Computed values

1. IGZO in P2/m, No. 10, lithium-tin pair (Li_Zn–Sn_In), Ga and Zn ordered in rows, charge 0, on the In site with 6 O at 2.17 to 2.23 Å, atom: Li with 5 O at 1.96 to 2.42 Å, part of the defect: PBEsol ΔSCF on r2SCAN geometries (remark: such values missed their lab check, which had only other elements) core-level Li 1s binding-energy shift (relative to Li on Zn's site at charge -1) 0.33 eV